According to hybrid DFT (HSE06), a Ga dangling bond (backed by three N) after H addition, near the interface of Si₃N₄ on the polar faces of GaN (0.6 Å inside GaN from interface 1, Si₃N₄/GaN on the (0001) Ga face) (remark: one site in one model; a lower structure may be missing; not checked against measurements) has a final-minus-initial energy of the passivation reaction, exchanging atoms with molecular H₂, at E_F = E_v + E_g/2 of GaN of -0.17 eV.
According to TASK on r2SCAN+rVV10 geometries, MoTe₂ (2H polytype, P63/mmc) containing 5.4×10²⁰ C atoms per cm³ on 2.08% of its Te lattice sites (layered bulk, periodic dopants (q = 0), undoped r2SCAN+rVV10 cell, w/o SOC) (remark: not checked against measurements) has an energy shift upon doping of the lowest component of the split valence band maximum of -0.093 eV, a spectral weight carried by the lowest component of the split valence band maximum of 85 %, a change in energy with doping of the next-to-lowest level arising from valence band edge splitting of 0.771 eV and a spectral weight w of the second-lowest-lying state split from the VB edge of 9 %.
At the RPBE ΔSCF on r2SCAN+rVV10 geometries level, an N atom (in C3H8N; bonded to 2 C, and to 2 Mo of the surface) of reacted Zr(NEtMe)4 (split into C9H24N3Zr (on Mo and O) and C3H8N (on Mo)) on p(2×1)-O/Mo(110) (0.5 ML, threefold hollow) (surface coverage 0.55 nm⁻²) (remark: its lab check passed, but had no case like this; other products may be lower) shows a BE(N 1s) relative to the Fermi edge with single-line experimental calibration of 398.19 eV.
At the hybrid DFT (HSE06) level, interstitial hydrogen near the interface of nitridated SiO₂ on 4H-polytype SiC(112̄0) (distance to interface 2 = 4.9 Å, in a-SiO₂, CN(O) = 1 at q = +1, CN(Si) = 1 at q = -1) (remark: one site in one model; shallow levels aren't counted; its depth differs with its charge) shows a stable charge state in the p-type limit (E_F at the top of the 4H-SiC valence band) of 1 e and a lowest-formation-energy charge state at the 4H-SiC conduction band minimum of -1 e.
At the ωB97X-D3(BJ) level, the transition state of the gas-phase ligand metathesis of RhCl₃ with SiH(CH₃)₃ yielding RhHCl₂ and SiCl(CH₃)₃ (via the spin-singlet route) shows a Si···Cl separation in the nascent bond of 2.73 angstrom and a MBO(Si···Cl) for the bond being formed of 0.26.
At the PW6B95-D3(BJ)//ωB97X-D3(BJ) level, the gas-phase ligand metathesis Pt(acac)2 + BCl₃ → Pt(acac)Cl + BCl₂OC(CH₃)(CHC(CH₃)(O)) (acac: acetylacetonate) (remark: not checked against measurements) shows a 298 K enthalpy of the transition structure for elementary step 1 of 2 on the singlet PES relative to infinitely separated reactants of 30.0 kJ mol⁻¹.
At the r2SCAN+rVV10 level, the reaction Ge-S + HBr → Ge-Br + H-S of one molecule with one Ge-S bond in GeS₂ in the amorphous state (attack on the Ge of an GeS4 unit at one 2.21 Å bond chosen for a low saddle point, leaving S shared by 2 Ge with a bridging angle of 99°) (remark: a learned potential made the glass; the attacked bond doesn't fully break) shows a zero-point vibrational energy (ZPVE) correction to the saddle-point energy relative to the free molecule and the gas-free glass of 0.02 eV and a change in zero-point energy on reaction (from the free molecule and the empty glass) of 0.07 eV.
At the r2SCAN on r2SCAN+rVV10 geometries level, a C atom (bonded to 3 H and Al, and to Hf of the surface) of intact adsorbed AlMe2(OiPr) on bare m-HfO₂(1̄11) surface (surface coverage 0.76 nm⁻²) shows a Bader atomic charge q(C) in the electronic ground state of -0.67 e, a Bader charge on C in the core-hole state, including the charge of the hole of -1.36 e and a Bader electron gain ΔN of the adsorbate in response to core ionization (overestimates the transferred charge) of 0.15.
At the r2SCAN+rVV10 level, an antiparallel bilayer of CdI2-type ZnBr2 on SnS2 with its upper layer shifted 5/6 of the cell's long diagonal from AbC CbA stacking (sites lettered from the bottom, anions in capitals, strained to a common lattice, AbC AcB is at 1/3) (remark: not checked against measurements) shows an energy referenced to the AbC AcB stacking order of 38.41 meV per unit cell, a perpendicular distance between facing atomic planes of neighbouring layers of 3.558 angstrom and a ΔV (top vacuum − bottom vacuum) of 42.9 mV.
At the DFT (r2SCAN) level, N diffusion along the coincidence interface of Mo(110) with Ti(0001) (matched at 15:14 surface cells, rotated by 0.4°, Ti strained by 1.4% and -0.6%) (remark: this method missed its lab check; an idealized interface; metastable, as the host can rebuild around the defect; may depend on the cell's width; some host atoms leave their sites in the lowest form; the defect probably lies lower away from the interface; a lower structure of the clean boundary exists) shows a segregation energy, E_seg, with respect to the most stable bulk site in Mo (negative for attraction) of -3.95 eV.
According to hybrid DFT (HSE06), Pt in an interstitial position in 4H-silicon carbide (4H polytype, charge +1, spin 1/2, about C1 symmetry, nucleus: C with 4 Si at 1.84 to 2.04 Å and 1 Pt at 2.18 Å, 3.38 Å from the atom with the most spin) has a ¹³C isotropic hyperfine parameter a_iso of 2.36 MHz, an axial component b of the carbon-13 hyperfine tensor (A∥ = a + 2b) of 5.31 MHz, a local spin population from Voronoi analysis of 0.049 electrons, a s-projected spin magnetization within the atom's PAW sphere of 0.001 electrons and a l = 1 component of the spin population in the atom's PAW sphere of 0.026 electrons.
According to DFT (r2SCAN), an O vacancy with added 2 H near the interface of Al2O3 on Ga-terminated GaAs(001) (0.1 Å into the amorphous Al2O3 from interface 1, the upper cation-terminated (001) face of GaAs against Al2O3) (remark: one site in one model; one charge is only metastable; the passivant doesn't stay bonded at the defect; includes a wider rearrangement of the stack; the same calculation in HSE06 missed its lab check) has a (+3/+2) charge transition level above the VBM of GaAs of -0.24 eV.
At the r2SCAN on HSE06 geometries level, Mn on Ga's site next to Sc on Ga's site in wurtzite GaN (P63mc) (charge -1, spin 5/2, about Cs symmetry, nucleus: Ga with 4 N at 1.91 to 1.97 Å, 3.17 Å from the atom with the most spin) shows a ⁶⁹Ga nuclear quadrupole coupling eQV_zz/h of -12.3 MHz and a local spin population from Voronoi analysis of 0.009 electrons.
According to DD-r2SCAN, C on Si's site next to Pt on Si's site in diamond cubic Si (Fd-3m) (net spin 0 μB at charge 0 and 1 μB at charge -1) (remark: such values missed their lab check) has a reorganization energy in charge state 0, from the optimized geometry of charge state -1 of 0.11 eV, a S_HR in charge state 0, from the geometry of charge state -1 of 4.8, an effective mode energy in charge state 0, one-dimensional 0/-1 configuration coordinate of 22 meV, a reorganization energy in charge state -1, from the optimized geometry of charge state 0 of 0.10 eV, a S_HR in charge state -1, from the geometry of charge state 0 of 4.7 and an effective mode energy in charge state -1, one-dimensional 0/-1 configuration coordinate of 22 meV.
At the RPBE//r2SCAN+rVV10 level, the reaction O-H* + O-GaEt2* → (O)2GaEt* + C2H6 (later ligand exchange; following O-H* + GaEt3 → O-GaEt2* + C2H6; the grafted Ga is bonded to two O of the surface) on amorphous InGaZnO₄ with a surface OH concentration of 6.9 per nm² (in-plane supercell area 1.16 nm²) (remark: not checked against measurements; includes a rearrangement after desorption; one patch of a glass that a learned potential made) shows a desorption energy of the gaseous product of -1.70 eV.
According to r2SCAN+rVV10, an unsupported orthorhombic GeO₂(100) film (α-PbO₂ type, Pbcn, 6 cation layers) (HF adsorbed on both surfaces at 1 per 25 Å² each, indexed to lattice parameters 4.3, 5.3 and 4.8 Å) (remark: not checked against measurements) has an avg. M–OH bond length (surface OH, bound to 2 cations) of 1.91 angstrom and an average Bader charge per surface OH group with 2 cation neighbors of -0.57 e.
According to optB88-vdW//rev-vdW-DF2, the reaction SiH4* → SiH3* + H* on Si-terminated CoSi2(111) precovered with 2.7 Me-amd per nm² (1.49 nm² cell, Me-amd: N,N'-dimethylacetamidinate) (remark: the same calculation in rev-vdW-DF2 missed its lab check on clean surfaces' barriers; the layer rearranges into a lower form than its reference; the layer has a lower arrangement that the search missed; counts from the reactant's rearranged layer) has a reaction barrier measured from the adsorbed reactant of 0.99 eV and a transition-state energy relative to the separately adsorbed products of 1.88 eV.
At the ωB97M-V//ωB97X-D3(BJ) level, the gas-phase dissociation ScCl3(NMe3) → ScCl2(NMe3) + Cl (remark: not checked against measurements) shows a BDE at 0 K of 5.36 eV.
According to HISS, an O atom in an interstitial position near the boundary between orthorhombic Hf₀.₅Zr₀.₅O₂(100) and amorphous SiO₂ (1.6 Å into the orthorhombic Hf0.5Zr0.5O2 from interface 2, bonded to 2 Hf + 1 O + 1 Zr at charge +2, bonded to 1 Hf + 2 Zr at charge -2) (remark: one site in one model; shallow levels aren't counted; includes a wider rearrangement of the stack; the defect moves or rebonds away from this site; its depth differs with its charge) has a stable charge state (E_F at VBM of orthorhombic Hf₀.₅Zr₀.₅O₂) of 2 e and a lowest-formation-energy charge state at the CBM of orthorhombic Hf₀.₅Zr₀.₅O₂ of -2 e.
At the HSE06+D3(BJ)//r2SCAN+rVV10 level, a single Au adatom on α-cristobalite SiO2(101) with 2.4 OSiMe3 and 2.4 OH per nm² (unreacted with the surface) (remark: the same calculation in r2SCAN+rVV10 missed its lab check; may include a change of the surface itself; an atom lies within the surface) shows a binding energy relative to the free atom (positive = bound) of 0.52 eV.
At the harmonic transition-state theory on r2SCAN+rVV10//rev-vdW-DF2 level, the reaction Rh(CH2CHCHCH2)(Cp)* + H* → Rh(CH2CHCHCH2)* + CpH* on Rh(100) (remark: the same calculation in rev-vdW-DF2 missed its lab check on barriers; the saddle is only one stage's, and another may be higher; DFT didn't follow the whole path) shows a log10 k_b (s⁻¹ per site, unit coverages) at 300 °C of 5.1.
At the ωB97M-V/SMD//B3LYP-D4 level, the aqueous cleavage of the Si-N bond of SiF3-N(CH3)2 (a cluster model of SiCN) by HF (3 further explicit waters, etchant at 1 mol/L, associative path) (remark: this method missed its lab check) shows an electronic energy ΔE of the prereaction complex referenced to the free reactants of -20.3 kJ mol⁻¹, a TS1 electronic energy relative to infinitely separated reactants (Si-F bond forming, H transferring) of -4.1 kJ mol⁻¹, an electronic energy of the first intermediate (adduct) relative to the separated reactants of -47.8 kJ mol⁻¹, an electronic energy of TS2 (2 H transfers) relative to the separated reactants of -41.3 kJ mol⁻¹, an electronic energy of the addition intermediate Int2 relative to the separated-reactant asymptote of -128.2 kJ mol⁻¹ and an electronic energy of TS3 (Si–O bond formation) relative to separated reactants of -116.4 kJ mol⁻¹.
According to HSE06 on r2SCAN geometries, a Zn atom (with a share of the trapped electrons; neighbours O at 1.94 and 2.05 Å; H at 1.69 Å; nearest metal Ga at 2.46 Å; 1.45 Å from the defect) at an O vacancy with one H 2.2 Å away (charge -1; as H on metal; the missing O was bonded to 1 In, 1 Ga and 2 Zn; the metals nearest to the vacant site are Zn at 1.4 Å, Ga at 1.5 Å, Zn at 2.0 Å, In at 2.4 Å and Zn at 3.4 Å) in amorphous In-Ga-Zn oxide (In:Ga:Zn = 4:2:3) (remark: such values missed their lab check; a learned potential made the glass; it may ionize in a larger cell; metals trap two of the electrons, and in HSE06 such forms are almost never as stable as charge +1) has a ⁶⁷Zn quadrupolar coupling constant C_Q of 12.1 MHz and an electric-field-gradient (EFG) asymmetry η of 0.56.
At the rev-vdW-DF2 level, an ordered monolayer of the phosphonic acid C7H9O3P (R-PO(OH)2 → RPO3H* + H*, R = benzyl, H* on a surface anion) on clean rutile SnO₂(110) (2.33 × 10¹⁴ molecules/cm², 1 per cell) (remark: sensitive to the slab's thickness; protons moved, so the layer isn't quite the equation's product) shows a mean number of surface anchoring bonds of 2 per molecule and an average adsorbate–substrate bond length d(O–Sn) of 2.06 angstrom.
According to r2SCAN with semicore states, a Ga atom (bonded to 4 O at 1.84 to 1.87 Å) in amorphous In-Ga-Zn oxide (In:Ga:Zn = 1:3:6) (defect-free, quenched sample 7) (remark: such values missed their lab check; a learned potential made the glass) has a quadrupole interaction constant C_Q of the ⁷¹Ga nucleus of 17.2 MHz.
According to hybrid DFT (HSE06), Ga hopping between interstitial positions in zincblende indium phosphide (path: the lowest for long-range travel, charge +1) has a migration barrier of 1.15 eV.
At the r2SCAN+rVV10 level, PbGeSSe in SnS-type monolayer form, Ge and S up, Pb and Se down (optimized from a polar starting geometry) (remark: not checked against measurements; another form is lower than the polar one) shows a metal-ion effective charge averaged over its polar off-centering of 4.1 e.
According to r2SCAN+rVV10, a Si atom (in Cl5Si2; bonded to 3 Cl and Si) of the adsorbed product of the step O-H* + Si2Cl6 → O-Si(SiCl3)Cl2* + HCl (SiCl3 = trichlorosilyl) on TiN(111) covered by 2/3 ML O + 1/3 ML OH, both on the N sites that continue the bulk lattice (surface coverage 1.08 nm⁻²) (remark: an idealized termination; the product may have lower forms) has a Si–Cl bond length of 2.05 angstrom, a silicon–silicon bond length of 2.36 angstrom and a height above the topmost non-hydrogen atom of the adsorbate-free surface of 3.0 angstrom.
At the DFT (r2SCAN) level, H interstitial near the Si(001) interface with HfSiO₄ (0.2 Å into the amorphous HfSiO4 from interface 1, the upper (001) face of Si against HfSiO4, bonded to 1 Si at charge +1, bonded to 1 Si at charge -1, Fermi level at the VBM of Si, against H2 molecules) (remark: one site in one model; its depth differs with its charge; not checked against measurements) shows a ΔH_f (q = -1) of 1.31 eV.
According to spin-polarized r2SCAN+rVV10 on geometries relaxed without spin, a shorted capacitor of tetragonal (P4mm) BaTiO3 (001) on SrO-ended SrRuO3(001) and under Pt(001) (17 cation planes thick, ending in TiO2, cubic perovskite SrRuO3 and fcc Pt strained to fit the film, abrupt single-domain model, polarized away from the top interface, reached by spontaneous reversal from the opposite polarity) (remark: the same calculation in HSE06 missed its lab check; sensitive to spin; a band edge is near the Fermi level in r2SCAN+rVV10, so carriers may spill into the film) has an electron SBH at the interface on the tail side of the polarization vector of 0.40 eV, a φ_Bn at the interface where P points from the film into the electrode of 0.15 eV, a Schottky barrier for holes Φ_Bp (P away from the contact) of 1.82 eV and a depth of the valence-band maximum below the electrode Fermi level (P toward the interface) of 2.07 eV.
According to rev-vdW-DF2, loss of CH₃ from surface-bound AlMe2Cp, with both fragments left adsorbed, on Al/Co-terminated CoAl(110) (remark: this method missed its lab check; an adsorbate's ring lies on the surface, and has nearly left its metal; no saddle, as the path falls straight to the products; the top lies below the separated reactants or products) has an energy barrier of the proposed pathway from the adsorbed reactant of -0.06 eV.
At the r2SCAN+rVV10 level, a 3-atom Zn cluster on bare Ge(100), with buckled dimers (p(2×2)) (lowest form found, unreacted with the surface) (remark: this method missed its lab check; may include a change of the surface itself) shows an average adatom–adatom binding energy per atom of the cluster, isolated-adatom reference (positive = attractive) of 0.23 eV, an E_detach (one atom to an isolated adatom) of 0.43 eV, a formation energy per atom with respect to bulk metal of 0.21 eV and an average binding energy per atom of the supported cluster, free-atom reference (positive = bound) of 1.48 eV.